DFT results

formula  space group  system  functional  remark  result
wurtzite aluminum nitride  -  Mn at an interstitial site, Δμi = 0 for all elements, relative to the elemental phases  hybrid DFT (HSE06)  a lower state may be missing; a hybrid suits this metal reservoir poorly; not checked against measurements  defect formation energy E^f for a mid-gap Fermi level 5.75 eV; ground-state defect charge for EF − EV = Eg/2 1 e; formation energy E_f of the defect with charge +3 for a Fermi level at the top of the valence band -0.33 eV; formation energy E_f of the defect with charge +2 for a Fermi level at the top of the valence band 0.22 eV; formation energy E_f of the defect with charge +1 for a Fermi level at the top of the valence band 2.95 eV; formation energy E_f of the defect with charge 0 for a Fermi level at the top of the valence band 7.59 eV
ZnInGaO4  R3m  Rh on In's site, with the pure elements as reservoirs  r2SCAN with HSE06 band edges  not checked against measurements  defect formation energy E^f for a mid-gap Fermi level 2.51 eV; ground-state defect charge for EF − EV = Eg/2 0.00 e